Computed values

- Al₅Mg₁₂Ba₂ (R-3m, No. 166): r2SCAN meta-GGA modulus of rigidity 30.8 GPa, tensile modulus 73.4 GPa, Poisson's ratio 0.19, density 2.56 g/cm^3, modulus of hydrostatic compression 39.6 GPa, Ranganathan–Ostoja-Starzewski anisotropy index 0.03